Calculated properties

crystal	theory	remark	shortest Mo(adsorbate)–Mo(surface) bond length [Å]	minimum adsorbate–surface Mo–Si distance [Å]	maximum Mo–N bond distance in the adsorbate [Å]
Mo(N(CH3)2)4 adsorbed on Si-terminated tetragonal MoSi2(112)	rev-vdW-DF2	some starts fell apart, so it may be short-lived	2.81	2.87	2.37